(100) surface of β-ZrF4 with one ZrF4 unit added, reaction Zr(dmae)2* + 2 F* → ZrF2(dmae)2(g) (dmae = 2-dimethylaminoethoxide) at the added Zr atom (originally bonded to 6 F), A = 1.54 nm² per surface cell
functional: r2SCAN+rVV10
remark: not checked against measurements
desorption energy of the etch product: 3.51 eV